Simulation summary

Ra4ZrRu3O12 [R-3m] by r2SCAN -> energy above hull 0.0 meV/atom, cohesive energy 5.61 eV/atom, density 8.45 g/cm³, formation energy with spin-orbit coupling -2.381 eV/atom
3R β-cuprous thiocyanate by r2SCAN -> bulk over shear modulus 3.22, longitudinal sound speed 5.01 km/s, transverse sound speed 2.35 km/s, mean sound speed 2.64 km/s, Debye temperature 306 K, minimum lattice thermal conductivity 0.82 W/(m K)